With r2SCANh, we obtain for rhombohedral LuBi16Sc15O48 (space group R3) a formation energy of -2.54 eV per atom.
With r2SCAN, we obtain for cubic Ba2YPaO6(2 1 0) (space group Fm-3m) a surface energy of 1.07 J/m².
Calculations on tetragonal Fe8Co(2 1 0) (space group I4/mmm) with r2SCAN yield a surface energy of 2.61 J/m².
Calculations on tetragonal In31MoO32 (space group I4mm) with r2SCAN yield a formation energy of -1.52 eV per atom.
With r2SCAN, we obtain for La2NiRuO6 (space group P21/c) a bulk modulus of 168 GPa.
With r2SCAN, we obtain for the neutral Va_C defect in tetragonal Hf4TiC5 (space group I4/m) (carbon-rich environment) a formation energy of 0.82 eV.
With r2SCAN, we obtain for orthorhombic MgCu6Al6 (space group Immm) a bulk modulus of 120 GPa.
With r2SCAN, we obtain for rhombohedral Ta5Mo4Fe(11-20) (space group R-3m) a surface energy of 2.84 J/m².
Calculations on Ti5Al2C3 MAX phase with PBEsol yield a volume of 12.9 Å³ per atom.
With r2SCAN, we obtain for cubic antiperovskite Ca3AuN a density of 4.96 g/cm³, an energy above competing phases of 34 meV/atom, a cohesive energy of 3.74 eV/atom and a states at Fermi level of 0.49 per eV per atom.
With r2SCAN, we obtain for the (10-17) surface of NbZn3Ga3 (space group R-3m) a surface energy of 1.28 J/m².
With r2SCAN, we obtain for rhombohedral BiGeTe3 (space group R-3) a net magnetic moment of 0.00 μB per atom.
Calculations on monoclinic MgIrO4 (space group P2_1/c) with PBEsol yield a volume of 10.7 Å³ per atom.
With r2SCANh, we obtain for Mg18Hg17GeS36 (space group C2) a net magnetic moment of 0.00 μB per atom.
With r2SCAN+rVV10, we obtain for GeSb2Se4 (space group R-3m) a formation energy of -0.25 eV per atom.
Calculations on tetragonal HfNiRh2 (space group P4/mmm) with r2SCAN yield a formation energy of -0.71 eV per atom.
Calculations on the Zn_i defect in periclase (magnesium oxide) with the study of a defect (r2SCAN, against HSE06's band edges) yield a defect's formation energy in mid-gap, under the growth that favours it of 7.39 eV and an interstitial's formation energy in mid-gap, from its element of 7.39 eV.
Calculations on orthorhombic Rh3B(0 0 1) (space group Pnma) with the study of adsorption in HSE06 (starting from r2SCAN's structures) yield an adsorption energy of H by HSE06 of -0.784 eV.
Calculations on monoclinic FeSi17N24 (space group Pm) with r2SCAN yield a density of 3.27 g/cm³, an energy above competing phases of 54 meV/atom and a cohesive energy of 5.90 eV/atom.
Calculations on hexagonal LiAcBi(10-11) (space group P-6m2) with r2SCAN (remark: on the Li side of (10−11), next to Ac and Li) yield a barrier to splitting adsorbed CH4 in r2SCAN of 0.97 eV, a barrier to splitting gaseous CH4 in r2SCAN of 0.483 eV, an energy of CH4's fragments side by side in r2SCAN of -1.73 eV and a transition-state energy for splitting CH4 in r2SCAN of 0.48 eV.
With rev-vdW-DF2, we obtain for the (0001) facet of nevskite (bismuth monoselenide) (space group P-3m1) a work function of 5.06 eV.
With r2SCAN+rVV10, we obtain for a neutral Te vacancy in Mg3ZnTe4 (space group P-43m) a change of the net moment by a vacancy of 0.00 μB.
Calculations on tetragonal Pd4Se (space group P-42_1c) with r2SCAN yield an elongation of the equilibrium shape of 1, a flatness of the equilibrium shape of 1.057, a share of the equilibrium shape on its main form of face of 22 %, a mean surface energy of the equilibrium shape of 1.16 J/m², a formation energy of a 5 nm particle of -0.033 eV per atom and a sphericity of the equilibrium shape of 0.98.
With r2SCAN+rVV10, we obtain for monoclinic In3AsSe3(0 1 0) (space group Cm) an ionization potential of 5.48 eV.
With the study of adsorption in HSE06 (starting from r2SCAN's structures), we obtain for the (10-10) surface of γ-MoC (space group P-6m2) an adsorption energy of CO by HSE06 of -2.453 eV.
Calculations on Y11OsF36 (space group P1) with r2SCAN yield a volume of 11.4 Å³ per atom.
Calculations on BiSe2 (space group C2/m) (element: Bi) with r2SCAN, with a core hole yield a mean Bi 4f7/2 binding energy with a core hole of 157.65 eV and a range of the Bi 4f7/2 binding energies over the sites of 0.00 eV.
Calculations on Ti3RhN (space group Cmcm) with r2SCAN yield a formation energy of -1.21 eV per atom.
With r2SCAN+rVV10, we obtain for Sr3Zn4Sn4 (space group Immm) a formation energy of -0.51 eV per atom.
With r2SCAN+U, we obtain for monoclinic Fe2O(PO4) (space group C2/c) a net magnetic moment of 0.00 μB per atom.
With r2SCAN, we obtain for cubic BaRuGa3 (space group Pm-3m) a shear modulus of 47 GPa and a Young's modulus of 119 GPa.
Calculations on triclinic Bi7ScTi16O44 (space group P1) with r2SCANh yield a formation energy of -2.85 eV per atom.